Calculated properties

AuBa2 [#64] by AM05 (remark: doubtful: it relaxed to a cell whose proportions differ from the given one's by over 8%) -> ΔHf -0.33 eV/atom
Al2Ag2STe2Se [#5] by DFT-LDA (remark: doubtful: it includes the strain energy of another functional's geometry) -> ΔHf -0.45 eV/atom
Y3LaSe8 [#8] by PET-OMAD-S+D3(BJ) (machine-learned potential) -> ΔHf -1.56 eV/atom
PtPdSc2Ca [#63] by DFT (PBEsol) -> ΔHf -0.79 eV/atom
Cu3HfSe3S [#160] by r²SCAN+SOC -> ΔHf -0.65 eV/atom
Ru3Nb2Mg [#123] by PET-OMat-S (machine-learned potential) -> ΔHf -0.28 eV/atom
α-zinc orthovanadate by r2SCAN meta-GGA -> ΔHf -2.15 eV/atom
YPt2Al [R-3m] by PET-MAD-S 1.6 (machine-learned potential) -> ΔHf -1.23 eV/atom
KNaRb2H4 [#65] by DFT (PBEsol) -> ΔHf -0.15 eV/atom
epsilon-Fe2N-type divanadium carbide by SOGGA11 -> ΔHf -0.67 eV/atom [experiment: V2C (phase not stated): formation enthalpy = -147.4 kJ/mol]
Pb3SnIr2 [#224] by HSE06 hybrid DFT -> ΔHf -0.01 eV/atom
Pb2SSe [I-42d] by PET-OMat-S (machine-learned potential) -> ΔHf -0.40 eV/atom
CuKTe [#187] by DFT-LDA -> ΔHf -0.55 eV/atom
Ag2Au2La [#139] by r2SCAN meta-GGA -> ΔHf -0.49 eV/atom
ZnC4H4Se2S2 [#5] by r2SCAN meta-GGA -> ΔHf -0.04 eV/atom
AlGaInAs3 [#20] by r2SCAN meta-GGA -> ΔHf -0.48 eV/atom
Pb4Ir2Pt2C3N [Fmmm] by optB86b-vdW (remark: doubtful: it includes the strain energy of another functional's geometry) -> ΔHf 0.65 eV/atom
Mg2Cd4STe5 [#156] by HSE06 hybrid DFT (remark: doubtful: it includes the strain energy of another functional's geometry) -> ΔHf -0.78 eV/atom
Zr2AlC [R3m] by HSE06 hybrid DFT -> ΔHf -0.77 eV/atom
RbCsTeF6 [#143] by DFT-LDA -> ΔHf -2.57 eV/atom
InGaAl2P4 [Pmm2] by r2SCAN meta-GGA -> ΔHf -0.59 eV/atom
BiSnAg4 [#123] by rMS-RPBEl -> ΔHf 0.04 eV/atom
CaB2C2 [I4/mcm] by PET-MAD-S 1.6 (machine-learned potential) -> ΔHf -0.48 eV/atom
Ti2Sn3S7Se3 [P3m1] by HSE06+D3(BJ) -> ΔHf -0.91 eV/atom